- heavily doped InGaZnO$_{4}$ (R3m) in which 3.1×10²¹ titanium atoms per cm³ replace 25% of the indium atoms, crystal with Ga and Zn in separate layers, periodic array of neutral dopants, at the undoped r2SCAN lattice, no spin-orbit coupling: r2SCAN (remark: not checked against measurements; dopant states pin the Fermi level, so the carrier count is an estimate) mean energy of the second-lowest minority-spin Ti d level in the conduction band (above the valence band edge) 4.94 eV, bottom of the second-lowest minority-spin Ti d level in the conduction band (above the valence band edge) 3.82 eV, top of the second-lowest minority-spin Ti d level in the conduction band (above the valence band edge) 6.87 eV, filling of the second-lowest minority-spin Ti d level in the conduction band 0.0 %, share on Ti of the second-lowest minority-spin Ti d level in the conduction band 61 %